First-principles data

1. monoclinic ZrO2 (P21/c), C on O's site next to N on O's site, charge 0, spin 1/2, on the O site with 4 Zr at a mean 2.21 Å and the O site with 3 Zr at a mean 2.09 Å, about C1 symmetry, nucleus: Zr with 5 O at 2.05 to 2.20 Å, 1 N at 2.11 Å and 1 C at 2.17 Å, 2.11 Å from the atom with the most spin: DD-PBE0 on HSE06 geometries (remark: this charge is never the stable one; the isotropic part is numerically unsure by about 3 MHz; the isotropic part lacks core polarization) isotropic component of the ⁹¹Zr hyperfine tensor 8.81 MHz